Calculations on trigonal KNaCu$_{2}$Te$_{2}$ (P$\bar{3}$m1, No. 164) with DFT (PBEsol) yield a reciprocal of the direction-averaged inverse hole effective mass of 0.165 m₀, a shear modulus (VRH average) of 20.23 GPa, an E$_{VRH}$ of 50.72 GPa, an elastic stiffness c11 of 103.0 GPa and an elastic stiffness c12 of 41.72 GPa.
With r²SCAN+D3(BJ)-ATM, we obtain for rhombohedral SrPdBi$_{2}$O$_{6}$ (R3, No. 146) a reciprocal of the direction-averaged inverse hole effective mass of 3.961 m₀.
With mBEEF, we obtain for PbFCl-type LaSeF a reciprocal of the direction-averaged inverse hole effective mass of 0.543 m₀.
With DFT (PBEsol), we obtain for orthorhombic AcLuS$_{3}$ (Cmcm, No. 63) a reciprocal of the direction-averaged inverse hole effective mass of 0.478 m₀, a shear modulus (VRH average) of 39.44 GPa, an E$_{VRH}$ of 101.1 GPa, a Hill-averaged Poisson ratio of 0.281 and a longitudinal sound speed in the polycrystalline material of 4.324 km s⁻¹.